Computed values

clean (111) surface of copper, surface Cu atom (bonded to 9 Cu, and to P of the adsorbate; 0.1 Å above the adsorbate-free surface's top heavy atom) beside intact adsorbed PMe3, areal coverage of 1.14 per square nanometer by r²SCAN ΔSCF on r²SCAN+rVV10 geometries (remark: its lab check passed, but had no case like this) -> core-level Cu 2p3/2 binding energy (from the Fermi level, calibrated to one measured line) 933.10 eV, core-level Cu 2p3/2 binding-energy shift (relative to the substrate's own line) 0.30 eV, initial-state part of the Cu 2p3/2 shift (relative to the substrate's own line) 0.50 eV, final-state (screening) part of the Cu 2p3/2 shift (relative to the substrate's own line) -0.20 eV